crystal & symmetry & method & result \\
\hline
Gd$_3$ZnO & Pm-3m, No. 221 & r2SCAN meta-GGA & ħω_p 2.70 eV; square root of the mean-square Fermi velocity 3.47 ×10⁵ m/s; ρ$_0$ × λ 25.1 ×10⁻¹⁶ Ω m² \\
Bi$_3$InO$_6$ & R-3, No. 148 & r2SCAN meta-GGA & electron effective mass in the ab plane 0.95 m0; electron m* (∥ c) 2.4 m0 \\
Tl$_3$YNp$_2$Se$_6$ & C2/m, No. 12 & r2SCAN+rVV10 & electron effective mass 0.53 m0 \\
ZrZnAl & Imma & r2SCAN meta-GGA & modulus of elasticity in shear 85.3 GPa; Young's modulus of elasticity 206 GPa; ν 0.21; theoretical density 5.97 g/cm³; bulk modulus under hydrostatic loading 118 GPa; universal anisotropy index A^U 0.04 \\
C$_{16}$H$_{20}$INO$_2$ & P-1, No. 2 & r2SCAN+rVV10 & m$_h$* (∥ a) 2.1 m0 \\
aluminum antimonide (AlSb) & P4$_2$/mnm, No. 136 & r2SCAN+rVV10 shifted to the HSE06 gap & calculated absorption onset energy minus bandgap 0.83 eV; direct-transition absorption onset at α = 10 × 10⁴ cm⁻¹ 2.74 eV; direct absorption coefficient at 589 nm 0.80 per μm; ideal solar cell efficiency for a 0.5 μm thick absorber with direct absorption only 12.9 % \\
La$_2$N$_4$Pu & Pbam, no. 55 & r2SCAN meta-GGA & La 5d PDOS per atom integrated over occupied states 1.5; centre of gravity of the occupied La 5d states with respect to the top of the valence band -2.54 eV; La 4f PDOS per atom integrated over occupied states 0.2; centre of gravity of the occupied La 4f states with respect to the top of the valence band -1.97 eV; Pu 6d PDOS per atom integrated over occupied states 1.8; centre of gravity of the occupied Pu 6d states with respect to the top of the valence band -2.97 eV \\
Y8NTe4Se3 & R-3m & r2SCAN+rVV10 & E$_f$ -1.75 eV atom⁻¹ \\